Calculated properties

We ran RPBE//rev-vdW-DF2 on MoOF4 adsorbed on the Mo(321) surface (remark: the same calculation in rev-vdW-DF2 missed its lab check on binding energies; some starts fell apart, so it may be short-lived) and found that its harmonic free energy of adsorption at 10 Pa (200 °C) is -1.39 eV, its harmonic free energy of adsorption at 10 Pa (300 °C) is -1.12 eV and its harmonic free energy of adsorption at 10 Pa (400 °C) is -0.85 eV.
We ran rev-vdW-DF2 on BH3 adsorbed on the Ru(0001) surface (remark: this method missed its lab check on binding energies) and found that its harmonic free energy of adsorption at 10 Pa (200 °C) is -1.82 eV, its harmonic free energy of adsorption at 10 Pa (300 °C) is -1.57 eV and its harmonic free energy of adsorption at 10 Pa (400 °C) is -1.32 eV.
When CH3C(CH2)CH3 on (110)-oriented tetragonal MoSi2 with a mixed Mo/Si terminating layer is calculated with rev-vdW-DF2 (remark: this method missed its lab check on binding energies), the harmonic free energy of adsorption at 10 Pa (200 °C) is 0.22 eV, the harmonic free energy of adsorption at 10 Pa (300 °C) is 0.51 eV and the harmonic free energy of adsorption at 10 Pa (400 °C) is 0.80 eV.